crystal; method; CBM of InSb relative to In0.8125Al0.0625Ga0.125Sb [eV]; VBM of In0.8125Al0.0625Ga0.125Sb relative to InSb [eV]; theoretical bandgap of In0.8125Al0.0625Ga0.125Sb [eV]; theoretical bandgap of InSb [eV]
In0.8125Al0.0625Ga0.125Sb/InSb heterojunction, coherently strained to (001)-oriented InSb; HSE06+SOC; 0.002; 0.021; 0.055; 0.077